With HSE, we obtain for half-Heusler RhScTe (under biaxial strain of +2.25% in the (001) plane) a calculated Eg (direct) of 0.799 eV, an E_strain of 12.29 meV atom⁻¹ and a mean in-plane stress (negative in compression) of 4.199 GPa.

With evGW0@r²SCAN, we obtain for chalcopyrite As2GeMg (at 2 GPa) a calculated Eg (direct) of 1.788 eV.